Simulation summary

amorphous InGaZnO4, O atom (bonded to 2 In and 1 Zn; 3.20 Å from the defect) at an O vacancy holding one H (charge -1; as H on metal; the missing O was bonded to 1 In, 1 Ga and 1 Zn; nearest metals In at 1.8 Å, Zn at 1.9 Å, Ga at 2.1 Å, In at 2.7 Å and In at 3.5 Å) by DFT-r2SCAN (remark: not checked against measurements; a learned potential made the glass; it may ionize in a larger cell; metals trap two of the electrons, and in HSE06 such forms are almost never as stable as charge +1; without the cell's charged background, about 0.2 eV higher per unit of positive charge; with the core hole its sign may differ) → initial-state ΔBE(O 1s) vs. the O mean in the defect-free film -0.60 eV, defect-induced initial-state shift in the O 1s binding energy of the same atom -0.06 eV